Computed values

## fully dehydroxylated α-quartz SiO2(0001) surface terminated by siloxane bridges, reaction BCl3 → BCl2* + Cl* (dissociative adsorption), 1.44 nm² cell
r²SCAN+rVV10 results
remark: not checked against measurements
energy of adsorption of the unreacted species (exothermic taken as negative): -0.34 eV

## clean (10-10) face of AlN, reaction Ga(C2H5)3(g) → Ga(C2H5)2* + C2H5* (dissociative adsorption; Ga(C2H5)2 goes to the N atom and C2H5 to the Al atom) at two bonded surface atoms (bare Al and bare N), 1.23 nm² cell
rev-vdW-DF2//r²SCAN+rVV10 results
remark: not checked against measurements
precursor-state adsorption energy before reaction (negative = bound): -2.22 eV
reaction energy from separated reactants to product: -2.58 eV

## fluorinated monoclinic HfO2(-111), with 18.3 F per nm², ligand transfer F* + GeCl4 → Cl* + GeFCl3, which hands Cl to a top Hf atom (originally bonded to 5 F and 3 O), 1.31 nm² cell
rev-vdW-DF2//r²SCAN+rVV10 results
remark: not checked against measurements; the starting site has a lower form; the surface is metastable, as it has a lower form
adsorption energy of the unreacted molecule (negative = exothermic): -0.36 eV
E(adsorbed products) − E(separated reactants): 0.44 eV
energy of reaction from isolated reactants to desorbed products, with the surface in its most stable structure found: 0.53 eV

## otherwise H-covered 4H-SiC(000-1) with bilayer steps, reaction SiHCl3(g) → SiHCl2* + Cl* (dissociative adsorption; SiHCl2 goes to the C atom and Cl to the Si atom) at an atom of a step's edge and a top atom bonded to it (bare Si and bare C), 2.62 nm² cell
RPBE//r²SCAN+rVV10 results
remark: not checked against measurements
precursor-state adsorption energy before reaction (negative = bound): 0.23 eV
reaction energy from separated reactants to product: -2.07 eV